{"compound": "TiVC2", "space_group": "P63/mmc, hexagonal", "method": "PBEsol", "formation energy per atom [eV/atom]": -0.69}
{"compound": "MnAlTe4", "space_group": "P2/m, monoclinic", "method": "r²SCAN+rVV10", "formation energy per atom [eV/atom]": -0.35}
{"compound": "ordered AgGaS0.5Te1.5", "space_group": "C2, monoclinic", "method": "r2SCAN", "formation energy per atom [eV/atom]": -0.39}
{"compound": "Cr23C6", "space_group": "Fm-3m", "method": "mBEEF", "formation energy per atom [eV/atom]": 0.19, "experimental value": "formation enthalpy = -328.44 kJ/mol, or -0.11738 eV/atom (298 K)"}